DFT results

According to r2SCAN+rVV10 on rescaled PBEsol geometries, (0001) cleavage through a layer of substitutional Al on Co sites in Co in P63/mmc, hexagonal (Γ_Al = 4.78 nm⁻² (1 per 4 primitive 2D cells), cell charge q = 0, cleaved between atomic planes spaced by 1.98 Å) (remark: the same calculation in PBEsol missed its lab check) has a relaxed ΔW_sep per Al atom (bulk-to-surface E_seg, negative if embrittling) of -0.66 eV and a relative shift of the relaxed separation work from the pure-crystal value of -9.9 %.
According to PBEsol on rescaled r2SCAN geometries, (111) cleavage through a layer of substitutional Al on Rh sites in Rh in Fm-3m, cubic (Γ_Al = 4.0 nm⁻² (1 per 4 primitive 2D cells), cell charge q = 0, cleaved between atomic planes spaced by 2.19 Å) (remark: the same calculation in r2SCAN missed its lab check) has a relaxed ΔW_sep per Al atom (bulk-to-surface E_seg, negative if embrittling) of -0.17 eV and a relative shift of the relaxed separation work from the pure-crystal value of -2.3 %.